Computed values

formula & symmetry & experiment & theory & result \\
\hline
Mn3 Na1 S6 & P-3m1, No. 164 & - & r2SCAN+rVV10 & volumetric mass density 3.52 g/cm3; formation energy ΔEcp relative to the most competing phases 42 meV per atom; crystal binding energy relative to isolated atoms 3.90 eV/atom; total density of states (TDOS) at EF 0.30 per eV per atom \\
c-BP & - & density 2.97 g/cm³ (sphalerite, theoretical (X-ray) density) & r2SCAN+U+rVV10 & volumetric mass density 2.98 g/cm3; formation energy ΔEcp relative to the most competing phases -305 meV per atom \\